Calculated properties

Task: estimate the r²SCAN result for the Ti-Ta compound Ti2Ta in P-1, #2.
Answer: plasma frequency 3.47 eV, rms Fermi velocity 2.60 ×10⁵ m/s, resistivity times mean free path 11.7 ×10⁻¹⁶ Ω m², lowest plasma frequency 3.22 eV, highest plasma frequency 3.83 eV and resistivity times mean free path along best axis 9.64 ×10⁻¹⁶ Ω m²

Q: What does r²SCAN give for the Y-Mg-Rh-Al compound YMgRh4Al2 in P4/mmm, #123?
A: The plasma frequency is 3.98 eV, the rms Fermi velocity is 6.08 ×10⁵ m/s, the resistivity times mean free path is 21.4 ×10⁻¹⁶ Ω m², the lowest plasma frequency is 3.86 eV, the highest plasma frequency is 4.21 eV and the resistivity times mean free path along best axis is 19.1 ×10⁻¹⁶ Ω m².

Q: What does r2SCAN+rVV10 give for Ba2Au3Bi5 in Ibam?
A: The plasma frequency is 3.53 eV, the rms Fermi velocity is 5.54 ×10⁵ m/s, the resistivity times mean free path is 24.3 ×10⁻¹⁶ Ω m², the lowest plasma frequency is 1.98 eV, the highest plasma frequency is 4.42 eV and the resistivity times mean free path along best axis is 17.0 ×10⁻¹⁶ Ω m².

Q: What does r²SCAN give for PrIr2Ge2 in P4/nmm?
A: The plasma frequency is 3.95 eV, the rms Fermi velocity is 4.66 ×10⁵ m/s, the resistivity times mean free path is 16.0 ×10⁻¹⁶ Ω m², the lowest plasma frequency is 2.11 eV, the highest plasma frequency is 4.60 eV and the resistivity times mean free path along best axis is 12.2 ×10⁻¹⁶ Ω m².

Q: What does r²SCAN give for the palladium indium telluride Pd6InTe2 in P-62m, #189?
A: The plasma frequency is 3.40 eV, the rms Fermi velocity is 4.65 ×10⁵ m/s, the resistivity times mean free path is 21.4 ×10⁻¹⁶ Ω m², the lowest plasma frequency is 3.11 eV, the highest plasma frequency is 3.93 eV and the resistivity times mean free path along best axis is 15.8 ×10⁻¹⁶ Ω m².

Q: What does r²SCAN give for the Pt-Au-Al compound PtAuAl4 in P4/mmm, #123?
A: The plasma frequency is 7.63 eV, the rms Fermi velocity is 10.7 ×10⁵ m/s, the resistivity times mean free path is 9.43 ×10⁻¹⁶ Ω m², the lowest plasma frequency is 7.38 eV, the highest plasma frequency is 7.75 eV and the resistivity times mean free path along best axis is 9.16 ×10⁻¹⁶ Ω m².

Q: What does r²SCAN give for the Pd-Au-Zn compound Pd4Au5Zn2 in P2/m, #10?
A: The plasma frequency is 6.23 eV, the rms Fermi velocity is 9.26 ×10⁵ m/s, the resistivity times mean free path is 12.0 ×10⁻¹⁶ Ω m², the lowest plasma frequency is 5.79 eV, the highest plasma frequency is 6.84 eV and the resistivity times mean free path along best axis is 9.71 ×10⁻¹⁶ Ω m².

Q: What does r²SCAN give for the Ta-Ga-Al compound Ta5Ga2Al in I4/mcm, #140?
A: The plasma frequency is 2.76 eV, the rms Fermi velocity is 3.17 ×10⁵ m/s, the resistivity times mean free path is 22.8 ×10⁻¹⁶ Ω m², the lowest plasma frequency is 2.06 eV, the highest plasma frequency is 3.79 eV and the resistivity times mean free path along best axis is 13.7 ×10⁻¹⁶ Ω m².

Task: estimate the r²SCAN result for the Sr-Y-Pt-Zn compound Sr2YPt4Zn3 in P-4m2, #115.
Answer: plasma frequency 3.72 eV, rms Fermi velocity 4.65 ×10⁵ m/s, resistivity times mean free path 19.3 ×10⁻¹⁶ Ω m², lowest plasma frequency 3.44 eV, highest plasma frequency 3.86 eV and resistivity times mean free path along best axis 18.7 ×10⁻¹⁶ Ω m²

Q: What does r²SCAN give for the Ba-In compound Ba8In3 in Pm-3m, #221?
A: The plasma frequency is 1.48 eV, the rms Fermi velocity is 2.77 ×10⁵ m/s and the resistivity times mean free path is 68.1 ×10⁻¹⁶ Ω m².

Task: estimate the r²SCAN result for the Ca-Ru compound CaRu2 in Cmcm, #63.
Answer: plasma frequency 3.62 eV, rms Fermi velocity 2.97 ×10⁵ m/s, resistivity times mean free path 12.3 ×10⁻¹⁶ Ω m², lowest plasma frequency 3.25 eV, highest plasma frequency 4.02 eV and resistivity times mean free path along best axis 10.0 ×10⁻¹⁶ Ω m²

Q: What does r2SCAN+rVV10 give for ZnInSnSe4 in Imma?
A: The plasma frequency is 2.66 eV, the rms Fermi velocity is 4.95 ×10⁵ m/s, the resistivity times mean free path is 35.4 ×10⁻¹⁶ Ω m², the lowest plasma frequency is 2.37 eV, the highest plasma frequency is 3.07 eV and the resistivity times mean free path along best axis is 27.5 ×10⁻¹⁶ Ω m².

Q: What does r²SCAN give for SrLaY2Co in P4/mmm?
A: The plasma frequency is 1.99 eV, the rms Fermi velocity is 2.56 ×10⁵ m/s, the resistivity times mean free path is 35.0 ×10⁻¹⁶ Ω m², the lowest plasma frequency is 1.87 eV, the highest plasma frequency is 2.05 eV and the resistivity times mean free path along best axis is 33.8 ×10⁻¹⁶ Ω m².

Task: estimate the r²SCAN result for VCu in P21/m.
Answer: plasma frequency 3.39 eV, rms Fermi velocity 3.34 ×10⁵ m/s, resistivity times mean free path 14.9 ×10⁻¹⁶ Ω m², lowest plasma frequency 3.01 eV, highest plasma frequency 3.79 eV and resistivity times mean free path along best axis 12.0 ×10⁻¹⁶ Ω m²

Task: estimate the r²SCAN result for the Hf-Ru-Sn compound Hf2Ru3Sn in P4/mmm, #123.
Answer: plasma frequency 2.01 eV, rms Fermi velocity 3.20 ×10⁵ m/s, resistivity times mean free path 50.0 ×10⁻¹⁶ Ω m², lowest plasma frequency 0.66 eV, highest plasma frequency 2.42 eV and resistivity times mean free path along best axis 36.0 ×10⁻¹⁶ Ω m²

Q: What does r²SCAN give for the calcium yttrium nickel sulfide CaYNiS3 in Cmcm, #63?
A: The plasma frequency is 1.48 eV, the rms Fermi velocity is 2.34 ×10⁵ m/s, the resistivity times mean free path is 55.5 ×10⁻¹⁶ Ω m², the lowest plasma frequency is 0.38 eV, the highest plasma frequency is 2.09 eV and the resistivity times mean free path along best axis is 26.5 ×10⁻¹⁶ Ω m².